Calculated properties

PET-MAD-S 1.6 (machine-learned potential) run on Au2Cu in P-3m1, (0001) surface, 20.1 Å film finished: surface energy σ = 0.68 J/m^2
PBE+U run on 2-MnP4(001) surface, film thickness 9.8 Å (remark: doubtful: it includes the strain energy of another functional's geometry) finished: surface energy σ = 1.51 J/m^2
PBEsol run on AgAu4(10-11) surface in R-3m, No. 166, film thickness 7.4 Å finished: surface energy σ = 1.19 J/m^2
PBEsol run on Ca3NAs(001) surface in Pnma, No. 62, film thickness 13.3 Å finished: surface energy σ = 0.86 J/m^2
MEAM (force field) run on Al3Ni(11-20) surface in R-3m, No. 166, film thickness 7.2 Å finished: surface energy σ = 1.15 J/m^2
MACE-MPA-0 (machine-learned potential) run on CoFeAs2(010) surface in Pmn2_1, No. 31, film thickness 10.4 Å finished: surface energy σ = 1.74 J/m^2
MACE-MPA-0 (machine-learned potential) run on CSi4(010) surface in C2/m, No. 12, film thickness 3.5 Å finished: surface energy σ = 0.64 J/m^2
SevenNet-l3i5 (machine-learned potential) run on W2Ti(100) surface in Fmmm, No. 69, film thickness 4.8 Å finished: surface energy σ = 3.85 J/m^2
r²SCAN+SOC run on tetragonal WSi2(001) surface in I4/mmm, No. 139, film thickness 3.9 Å (remark: doubtful: it includes the strain energy of another functional's geometry) finished: surface energy σ = 2.57 J/m^2
PET-OMat-S (machine-learned potential) run on AuCuSnBi in P3m1, (11-20) surface, 4.4 Å film finished: surface energy σ = 0.47 J/m^2
EAM (force field) run on γ-CuTi-type AgTi(100) surface, film thickness 4.3 Å finished: surface energy σ = 1.33 J/m^2
PBE+rVV10L run on Ru(10-10) surface, film thickness 11.7 Å (remark: doubtful: it includes the strain energy of another functional's geometry) finished: surface energy σ = 3.41 J/m^2
SevenNet-l3i5 (machine-learned potential) run on MgMnMo2N4 in P-3m1, (11-20) surface, 7.1 Å film finished: surface energy σ = 1.96 J/m^2
WC run on Au3Cd in Pm-3m, (111) surface, 9.7 Å film (remark: doubtful: it includes the strain energy of another functional's geometry) finished: surface energy σ = 0.93 J/m^2
revTPSS run on CdHgS2 in Pmn21, (100) surface, 12.7 Å film (remark: doubtful: it includes the strain energy of another functional's geometry) finished: surface energy σ = 0.21 J/m^2
WC run on 3R-CaSi2 in R-3m, (11-20) surface, 7.6 Å film (remark: doubtful: it includes the strain energy of another functional's geometry) finished: surface energy σ = 1.17 J/m^2